First-principles data

crystal; case; functional; remark; result
vacant O site near the interface of SiO₂ on both polar faces of GaN; 1.1 Å into the amorphous SiO2 from interface 2, the N face, (000-1), of GaN against SiO2, total charge 0, reaction: Si-Si + HF → Si-F + H-Si; r2SCAN+rVV10 + transition-state theory with a kT/h prefactor; "one path at one site in one model; more than one step, with one saddle converged; not checked against measurements"; "base-10 logarithm of the zero-point-corrected forward rate in s⁻¹ at 125 °C -8.8; base-10 logarithm of the zero-point-corrected forward rate in s⁻¹ at 400 °C 0.3; log10 kr (s⁻¹, ZPE-corrected, T = 125 °C) -9.3; log10 kr (s⁻¹, ZPE-corrected, T = 400 °C) 0.0"
Si dangling bond back-bonded to three N atoms near the interface of Si₃N₄ on the polar faces of Al₀.₂₅Ga₀.₇₅N; 1.0 Å into the amorphous Si3N4 from interface 2, the N face, (000-1), of Al0.25Ga0.75N against Si3N4, total charge 0, reaction: Si-H + NH3 → Si-NH2 + H2; r2SCAN + transition-state theory with a kT/h prefactor; "one path at one site in one model; not checked against measurements"; "base-10 logarithm of the zero-point-corrected forward rate in s⁻¹ at 125 °C -9.9; base-10 logarithm of the zero-point-corrected forward rate in s⁻¹ at 400 °C -0.3; log10 kr (s⁻¹, ZPE-corrected, T = 125 °C) -2.2; log10 kr (s⁻¹, ZPE-corrected, T = 400 °C) 4.2"
Si dangling bond (Si₂Ge back-bonds) near the interface of SiO₂ with Si₀.₇₅Ge₀.₂₅(110) strained to the Si lattice; 0.8 Å into the Si0.75Ge0.25 from interface 2, total charge 0, reaction: Si• + HF → Si-F + H; HSE06 + transition-state theory with a kT/h prefactor; "one path at one site in one model; the released atom ends up bonded, not free; not checked against measurements"; "base-10 logarithm of the zero-point-corrected forward rate in s⁻¹ at 125 °C -2.1; base-10 logarithm of the zero-point-corrected forward rate in s⁻¹ at 400 °C 4.2; log10 kr (s⁻¹, ZPE-corrected, T = 125 °C) -1.7; log10 kr (s⁻¹, ZPE-corrected, T = 400 °C) 4.5"
normal Hf-O bond in the near-interface region of HfO₂ on GaN(0001); 1.4 Å into the amorphous HfO2 from interface 1, the Ga face, (0001), of GaN against HfO2, total charge 0, reaction: among the atoms of Hf-O + H2, a step that breaks H-H and forms O-H, Hf-H and Hf-H; HISS + transition-state theory with a kT/h prefactor; "one path at one site in one model; a more direct path may be much lower; not checked against measurements"; "base-10 logarithm of the zero-point-corrected forward rate in s⁻¹ at 125 °C 1.1; base-10 logarithm of the zero-point-corrected forward rate in s⁻¹ at 400 °C 6.1; log10 kr (s⁻¹, ZPE-corrected, T = 125 °C) 0.6; log10 kr (s⁻¹, ZPE-corrected, T = 400 °C) 5.8"
SiO₂ on pseudomorphic Si₀.₅Ge₀.₅(001) with the in-plane lattice constant of Si; Si dangling bond (backed by two Si and one Ge, a model of the Pb1 centre) near the interface, 1.0 Å into the Si0.5Ge0.5 from interface 1, total charge 0, reaction: Si• + NH3 → Si-NH2 + H; r2SCAN+rVV10 + transition-state theory with a kT/h prefactor; "one path at one site in one model; the bonds that change differ from those named; the released atom ends up bonded, not free; not checked against measurements"; "base-10 logarithm of the zero-point-corrected forward rate in s⁻¹ at 125 °C -5.9; base-10 logarithm of the zero-point-corrected forward rate in s⁻¹ at 400 °C 2.0"
two-Hf-backed O dangling-bond trap near the amorphous HfO₂/single-layer WS₂ interface; 1.2 Å into the amorphous HfO2 from interface 1, total charge 0, reaction: O-H + H′2 → O-H′ + HH′; HISS + transition-state theory with a kT/h prefactor; "one path at one site in one model; not checked against measurements"; "base-10 logarithm of the zero-point-corrected forward rate in s⁻¹ at 125 °C -3.7; base-10 logarithm of the zero-point-corrected forward rate in s⁻¹ at 400 °C 3.3; log10 kr (s⁻¹, ZPE-corrected, T = 125 °C) -3.7; log10 kr (s⁻¹, ZPE-corrected, T = 400 °C) 3.3"
normal As–As bond in the vicinity of the GaAs(001)/Al₂O₃ interface (GaAs with As termination); 1.0 Å into the GaAs from interface 1, the upper As-terminated (001) face of GaAs against Al2O3, total charge 0, reaction: among the atoms of As-As + HF, a step that breaks As-H and forms As-H; HSE06 + transition-state theory with a kT/h prefactor; "one path at one site in one model; a more direct path may be much lower; not checked against measurements"; "base-10 logarithm of the zero-point-corrected forward rate in s⁻¹ at 125 °C -8.1; base-10 logarithm of the zero-point-corrected forward rate in s⁻¹ at 400 °C 0.7; log10 kr (s⁻¹, ZPE-corrected, T = 125 °C) -1.4; log10 kr (s⁻¹, ZPE-corrected, T = 400 °C) 4.7"
an O vacancy near the interface of orthorhombic HfO2(100) on amorphous Al2O3; 0.0 Å into the amorphous Al2O3 from interface 1, total charge +1, reaction: H in the O vacancy → the vacancy + H on a nearby anion; HSE06 + transition-state theory with a kT/h prefactor; "one path at one site in one model; not checked against measurements"; "base-10 logarithm of the zero-point-corrected forward rate in s⁻¹ at 125 °C -20.2; base-10 logarithm of the zero-point-corrected forward rate in s⁻¹ at 400 °C -6.5"
oxygen vacancy near the interface of silicon (001) with SiO₂; 0.1 Å into the Si from interface 1, total charge 0, reaction: Si-Si + HCl → Si-Cl + H-Si; HSE06 + transition-state theory with a kT/h prefactor; "one path at one site in one model; not checked against measurements"; "base-10 logarithm of the zero-point-corrected forward rate in s⁻¹ at 125 °C -1.7; base-10 logarithm of the zero-point-corrected forward rate in s⁻¹ at 400 °C 4.5; log10 kr (s⁻¹, ZPE-corrected, T = 125 °C) 2.9; log10 kr (s⁻¹, ZPE-corrected, T = 400 °C) 7.2"
an O vacancy near the interface of SiO2 on the polar faces of Al0.25Ga0.75N; 1.1 Å into the amorphous SiO2 from interface 2, the N face, (000-1), of Al0.25Ga0.75N against SiO2, total charge 0, reaction: Si-Si + H2O → Si-OH + H-Si; r2SCAN+rVV10 + transition-state theory with a kT/h prefactor; "one path at one site in one model; the bonds that change differ from those named; an end point may not be fully relaxed; more than one step, with one saddle converged; the reactants have a lower arrangement; not checked against measurements"; "base-10 logarithm of the zero-point-corrected forward rate in s⁻¹ at 125 °C -7.4; base-10 logarithm of the zero-point-corrected forward rate in s⁻¹ at 400 °C 1.1"
O vacancy near the interface of amorphous SiO₂ on one-layer MoS₂; 2.5 Å into the amorphous SiO2 from interface 1, total charge 0, reaction: Si-Si + NH3 → Si-NH2 + H-Si; r2SCAN+rVV10 + transition-state theory with a kT/h prefactor; "one path at one site in one model; not checked against measurements"; "base-10 logarithm of the zero-point-corrected forward rate in s⁻¹ at 125 °C -4.0; base-10 logarithm of the zero-point-corrected forward rate in s⁻¹ at 400 °C 3.1; log10 kr (s⁻¹, ZPE-corrected, T = 125 °C) -22.9; log10 kr (s⁻¹, ZPE-corrected, T = 400 °C) -8.0"
•C≡Si3 defect near the Al₂O₃/4H-SiC(0001) interface; 0.9 Å into the 4H-SiC from interface 2, the C face, (000-1), of 4H-SiC against Al2O3, total charge 0, reaction: C-H + H′2 → C-H′ + HH′; r2SCAN + transition-state theory with a kT/h prefactor; "one path at one site in one model; the same calculation in HSE06 missed its lab check"; "base-10 logarithm of the zero-point-corrected forward rate in s⁻¹ at 125 °C -4.6; base-10 logarithm of the zero-point-corrected forward rate in s⁻¹ at 400 °C 2.8; log10 kr (s⁻¹, ZPE-corrected, T = 125 °C) -4.5; log10 kr (s⁻¹, ZPE-corrected, T = 400 °C) 2.8"
near-interface C dangling bond (top-layer C_Si, three C–C back bonds) in model 4 of polar-face 4H-SiC/SiO₂; 0.9 Å into the 4H-SiC from interface 1, the Si face, (0001), of 4H-SiC against SiO2, total charge 0, reaction: C-H + NH3 → C-NH2 + H2; RPBE + transition-state theory with a kT/h prefactor; "one path at one site in one model; the bonds that change differ from those named; not checked against measurements"; "base-10 logarithm of the zero-point-corrected forward rate in s⁻¹ at 125 °C -34.0; base-10 logarithm of the zero-point-corrected forward rate in s⁻¹ at 400 °C -14.6; log10 kr (s⁻¹, ZPE-corrected, T = 125 °C) -23.8; log10 kr (s⁻¹, ZPE-corrected, T = 400 °C) -8.6"
an O vacancy near the interface of HfO2/SiO2 on Si0.75Ge0.25(001) strained to Si; 1.2 Å into the amorphous SiO2 from interface 1, the upper (001) face of Si0.75Ge0.25 against SiO2, total charge 0, reaction: Si-Si + H2O → Si-OH + H-Si; HISS + transition-state theory with a kT/h prefactor; "one path at one site in one model; may include a change elsewhere in the stack; not checked against measurements"; "base-10 logarithm of the zero-point-corrected forward rate in s⁻¹ at 125 °C 7.4; base-10 logarithm of the zero-point-corrected forward rate in s⁻¹ at 400 °C 9.9; log10 kr (s⁻¹, ZPE-corrected, T = 125 °C) -25.4; log10 kr (s⁻¹, ZPE-corrected, T = 400 °C) -9.5"
Si(110)/SiO₂/HfO₂ system; Si dangling bond (backed by three Si, a centre of the Pb family) near the interface, 0.6 Å into the Si from interface 4, the lower (110) face of Si against SiO2, total charge 0, reaction: Si• + H2 → Si-H + H; r2SCAN+rVV10 + transition-state theory with a kT/h prefactor; "one path at one site in one model; the released atom ends up bonded, not free; the same calculation in HSE06 missed its lab check"; "base-10 logarithm of the zero-point-corrected forward rate in s⁻¹ at 125 °C 3.1; base-10 logarithm of the zero-point-corrected forward rate in s⁻¹ at 400 °C 7.3; log10 kr (s⁻¹, ZPE-corrected, T = 125 °C) 4.3; log10 kr (s⁻¹, ZPE-corrected, T = 400 °C) 8.0"
C_3≡C• dangling bond near the interface of SiO₂ on diamond(111); 0.7 Å into the diamond from interface 1, total charge 0, reaction: C• + HF → C-F + H; r2SCAN + transition-state theory with a kT/h prefactor; "one path at one site in one model; not checked against measurements"; "base-10 logarithm of the zero-point-corrected forward rate in s⁻¹ at 125 °C -22.4; base-10 logarithm of the zero-point-corrected forward rate in s⁻¹ at 400 °C -7.8; log10 kr (s⁻¹, ZPE-corrected, T = 125 °C) 2.3; log10 kr (s⁻¹, ZPE-corrected, T = 400 °C) 6.9"
silicon dangling bond with two Si neighbors and one O neighbor, near the interface of an Al₂O₃/SiO₂ bilayer on Si(001); 0.5 Å into the Si from interface 1, the upper (001) face of Si against SiO2, total charge 0, reaction: Si• + H2 → Si-H + H; RPBE + transition-state theory with a kT/h prefactor; "one path at one site in one model; the released atom ends up bonded, not free; the same calculation in HSE06 missed its lab check"; "base-10 logarithm of the zero-point-corrected forward rate in s⁻¹ at 125 °C 3.2; base-10 logarithm of the zero-point-corrected forward rate in s⁻¹ at 400 °C 7.4; log10 kr (s⁻¹, ZPE-corrected, T = 125 °C) 3.6; log10 kr (s⁻¹, ZPE-corrected, T = 400 °C) 7.6"
O-vacancy defect near the interface between Al₂SiO₅ and GaN(0001); 1.1 Å into the amorphous Al2SiO5 from interface 2, the N face, (000-1), of GaN against Al2SiO5, total charge 0, reaction: among the atoms of the O vacancy + H2, a step that breaks Al-Si and H-H and forms Al-H, Al-H, Al-H, O-Si and Si-H; HISS + transition-state theory with a kT/h prefactor; "one path at one site in one model; a more direct path may be much lower; not checked against measurements"; "base-10 logarithm of the zero-point-corrected forward rate in s⁻¹ at 125 °C -14.0; base-10 logarithm of the zero-point-corrected forward rate in s⁻¹ at 400 °C -2.8; log10 kr (s⁻¹, ZPE-corrected, T = 125 °C) -16.1; log10 kr (s⁻¹, ZPE-corrected, T = 400 °C) -4.0"
a Ga dangling bond (backed by three N) near the interface of Al2O3 on Al0.25Ga0.75N(0001); 0.9 Å into the Al0.25Ga0.75N from interface 1, the Ga face, (0001), of Al0.25Ga0.75N against Al2O3, total charge 0, reaction: Ga-H + NH3 → Ga-NH2 + H2; HSE06 + transition-state theory with a kT/h prefactor; "one path at one site in one model; an end point may not be fully relaxed; the path dips below its start; not checked against measurements"; "base-10 logarithm of the zero-point-corrected forward rate in s⁻¹ at 125 °C 6.2; base-10 logarithm of the zero-point-corrected forward rate in s⁻¹ at 400 °C 9.1"
oxygen vacancy (V_O) close to the interface between amorphous La₂O₃ and amorphous SiO₂; 0.8 Å into the amorphous La2O3 from interface 2, total charge +1, reaction: H in the O vacancy → the vacancy + H on a nearby anion; HSE06 + transition-state theory with a kT/h prefactor; "one path at one site in one model; not checked against measurements"; "base-10 logarithm of the zero-point-corrected forward rate in s⁻¹ at 125 °C -4.7; base-10 logarithm of the zero-point-corrected forward rate in s⁻¹ at 400 °C 2.7; log10 kr (s⁻¹, ZPE-corrected, T = 125 °C) 8.2; log10 kr (s⁻¹, ZPE-corrected, T = 400 °C) 10.3"
regular zirconium–oxygen bond near the interface of monoclinic ZrO₂(001) on amorphous SiO₂; 0.3 Å into the monoclinic ZrO2 from interface 1, total charge 0, reaction: Zr-O + H2 → Zr-H + H-O; HISS + transition-state theory with a kT/h prefactor; "one path at one site in one model; not checked against measurements"; "base-10 logarithm of the zero-point-corrected forward rate in s⁻¹ at 125 °C -9.6; base-10 logarithm of the zero-point-corrected forward rate in s⁻¹ at 400 °C -0.2; log10 kr (s⁻¹, ZPE-corrected, T = 125 °C) 6.4; log10 kr (s⁻¹, ZPE-corrected, T = 400 °C) 9.3"
non-bridging O bonded to one Al near the a-Al₂O₃/1L WSe₂ interface; 1.1 Å into the amorphous Al2O3 from interface 2, total charge 0, reaction: O-H → bare O + H on a nearby anion; HSE06+D3(BJ) + transition-state theory with a kT/h prefactor; "one path at one site in one model; not checked against measurements"; "base-10 logarithm of the zero-point-corrected forward rate in s⁻¹ at 125 °C 1.5; base-10 logarithm of the zero-point-corrected forward rate in s⁻¹ at 400 °C 6.4"
an O vacancy near the interface of Al2O3 on Si(001); 2.8 Å into the amorphous Al2O3 from interface 1, the upper (001) face of Si against Al2O3, total charge 0, reaction: the O vacancy + H2 → 2 H on its cations; RPBE + transition-state theory with a kT/h prefactor; "one path at one site in one model; not checked against measurements"; "base-10 logarithm of the zero-point-corrected forward rate in s⁻¹ at 125 °C 3.1; base-10 logarithm of the zero-point-corrected forward rate in s⁻¹ at 400 °C 7.3; log10 kr (s⁻¹, ZPE-corrected, T = 125 °C) -8.4; log10 kr (s⁻¹, ZPE-corrected, T = 400 °C) 0.6"
an O vacancy near the interface of amorphous Al2O3 on β-Ga2O3(-201); 3.1 Å into the β-Ga2O3 from interface 2, total charge +1, reaction: H in the O vacancy → the vacancy + H on a nearby anion; r2SCAN + transition-state theory with a kT/h prefactor; "one path at one site in one model; not checked against measurements"; "base-10 logarithm of the zero-point-corrected forward rate in s⁻¹ at 125 °C -14.5; base-10 logarithm of the zero-point-corrected forward rate in s⁻¹ at 400 °C -3.0; log10 kr (s⁻¹, ZPE-corrected, T = 125 °C) 1.2; log10 kr (s⁻¹, ZPE-corrected, T = 400 °C) 6.2"
normal near-interface Si-O bond in the o-HfO₂(100) on a-SiO₂ system; 0.6 Å into the amorphous SiO2 from interface 1, total charge 0, reaction: among the atoms of Si-O + H2O, a step that breaks Hf-O, Hf-O and O-H and forms Hf-O and O-H; HSE06 + transition-state theory with a kT/h prefactor; "one path at one site in one model; a more direct path may be much lower; not checked against measurements"; "base-10 logarithm of the zero-point-corrected forward rate in s⁻¹ at 125 °C -10.2; base-10 logarithm of the zero-point-corrected forward rate in s⁻¹ at 400 °C -0.6; log10 kr (s⁻¹, ZPE-corrected, T = 125 °C) 8.6; log10 kr (s⁻¹, ZPE-corrected, T = 400 °C) 10.6"
arsenic dangling bond with two Ga and one In back-bond neighbors near the interface between Al₂O₃ and In₀.₅Ga₀.₅As(110); 1.0 Å into the In0.5Ga0.5As from interface 1, the upper (110) face of In0.5Ga0.5As against Al2O3, total charge 0, reaction: among the atoms of As• + HCl, a step that breaks As-Ga, Al-O, Al-O, Al-O, Al-Cl and O-H and forms As-Cl, Ga-O, Al-O, Al-H, O-Al, Al-O and Al-H; r2SCAN+rVV10 + transition-state theory with a kT/h prefactor; "one path at one site in one model; a more direct path may be much lower; may include a change elsewhere in the stack; the reactants have a lower arrangement; not checked against measurements"; "base-10 logarithm of the zero-point-corrected forward rate in s⁻¹ at 125 °C -11.5; base-10 logarithm of the zero-point-corrected forward rate in s⁻¹ at 400 °C -1.3"
an O vacancy near the interface of amorphous Al2O3 on SnO(001); 1.7 Å into the amorphous Al2O3 from interface 1, total charge 0, reaction: the O vacancy + H2 → 2 H on its cations; HSE06+D3(BJ) + transition-state theory with a kT/h prefactor; "one path at one site in one model; not checked against measurements"; "base-10 logarithm of the zero-point-corrected forward rate in s⁻¹ at 125 °C 2.3; base-10 logarithm of the zero-point-corrected forward rate in s⁻¹ at 400 °C 6.9; log10 kr (s⁻¹, ZPE-corrected, T = 125 °C) -6.5; log10 kr (s⁻¹, ZPE-corrected, T = 400 °C) 1.7"
host Zr-O bond close to the interface of an amorphous ZrO₂ film on amorphous Al₂O₃; 1.3 Å into the amorphous ZrO2 from interface 1, total charge 0, reaction: Zr-O + H2 → Zr-H + H-O; HISS + transition-state theory with a kT/h prefactor; "one path at one site in one model; an end point may not be fully relaxed; more than one step, with one saddle converged; not checked against measurements"; "base-10 logarithm of the zero-point-corrected forward rate in s⁻¹ at 125 °C 8.1; base-10 logarithm of the zero-point-corrected forward rate in s⁻¹ at 400 °C 10.3"
regular Si-O bond near the Si₄O₅N₂/Si(001) interface; 1.3 Å into the Si from interface 2, total charge 0, reaction: Si-O + H2 → Si-H + H-O; RPBE + transition-state theory with a kT/h prefactor; "one path at one site in one model; not checked against measurements"; "base-10 logarithm of the zero-point-corrected forward rate in s⁻¹ at 125 °C -0.2; base-10 logarithm of the zero-point-corrected forward rate in s⁻¹ at 400 °C 5.4; log10 kr (s⁻¹, ZPE-corrected, T = 125 °C) 2.3; log10 kr (s⁻¹, ZPE-corrected, T = 400 °C) 6.9"
O vacancy near the interface of amorphous Al₂O₃ on one-layer MoS₂; 1.5 Å into the amorphous Al2O3 from interface 1, total charge +2, reaction: H in the O vacancy + H on a nearby anion → the vacancy + H2; HSE06+D3(BJ) + transition-state theory with a kT/h prefactor; "one path at one site in one model; may include a change elsewhere in the stack; not checked against measurements"; "base-10 logarithm of the zero-point-corrected forward rate in s⁻¹ at 125 °C -4.9; base-10 logarithm of the zero-point-corrected forward rate in s⁻¹ at 400 °C 2.6"
regular Si-O bond near the interface of SiO2 on relaxed Si0.25Ge0.75(001); 0.4 Å into the Si0.25Ge0.75 from interface 1, total charge 0, reaction: Si-O + H2 → Si-H + H-O; RPBE + transition-state theory with a kT/h prefactor; "one path at one site in one model; not checked against measurements"; "base-10 logarithm of the zero-point-corrected forward rate in s⁻¹ at 125 °C -12.6; base-10 logarithm of the zero-point-corrected forward rate in s⁻¹ at 400 °C -2.0"
an O vacancy near the interface of orthorhombic Hf0.5Zr0.5O2(100) on amorphous Al2O3; 0.0 Å into the amorphous Al2O3 from interface 1, total charge +2, reaction: H in the O vacancy + H on a nearby anion → the vacancy + H2; HISS + transition-state theory with a kT/h prefactor; "one path at one site in one model; not checked against measurements"; "base-10 logarithm of the zero-point-corrected forward rate in s⁻¹ at 125 °C -1.2; base-10 logarithm of the zero-point-corrected forward rate in s⁻¹ at 400 °C 4.8"